Q: What does optB88-vdW//rev-vdW-DF2 give for the reaction CH3CH2OH* → CH2CH2OH* + H* on Mo(110) precovered with 1.1 PhMe per nm² (1.75 nm² cell) (remark: the same calculation in rev-vdW-DF2 missed its lab check on clean surfaces' barriers; any barrier to entering the layer is left out)?
A: The energy of the transition state relative to the gas-phase reactant is -0.10 eV.

Task: estimate the RPBE//rev-vdW-DF2 result for the reaction (CH3)2NNH2* → N(CH3)2* + NH2* on Ru(0001) precovered with 2.9 tmm per nm² (1.02 nm² cell, tmm: trimethylenemethane) (remark: any barrier to entering the layer is left out).
Answer: energy of the transition state relative to the gas-phase reactant 2.12 eV

Task: estimate the RPBE//rev-vdW-DF2 result for the reaction HCOOH* → HCO* + OH* on Rh(111) precovered with 1.3 (Cp) per nm² (1.57 nm² cell) (remark: any barrier to entering the layer is left out).
Answer: energy of the transition state relative to the gas-phase reactant 0.66 eV